Computed values

Ga DB (As_2O back-bonded) near Al₂O₃/In₀.₅Ga₀.₅As(001) with cation termination, 0.5 Å into the In0.5Ga0.5As from interface 2, the lower cation-terminated (001) face of In0.5Ga0.5As against Al2O3, total charge 0, reaction: Ga• + HCl → Ga-Cl + H
functional: RPBE
remark: one path at one site in one model; the dangling bond's spin starts on another atom; the released atom ends up bonded, not free; the products have a lower arrangement; not checked against measurements
final-state energy relative to the isolated neutral dangling bond and gas-phase HCl: 0.06 eV